Calculations on the band of the Si-O stretch of OH bonded to Si (mixed with the motion of the slab's own bonds; bend of OH bonded to Si; 5 modes per cell) at the reacting site before the step O-Hf(C5H5)(OH)2* + H2O → O-Hf(OH)3* + CpH (earlier: HfCp(NMe2)3 binds at O-H and loses NMe2 as HNMe2, then H2O replaces the grafted group's NMe2 with OH, releasing HNMe2 (twice)) on α-cristobalite SiO2(101) with 4.9 single silanols per nm² (1.6 nm² cell) with rev-vdW-DF2 yield a mean length of the stretching bonds of 1.639 Å.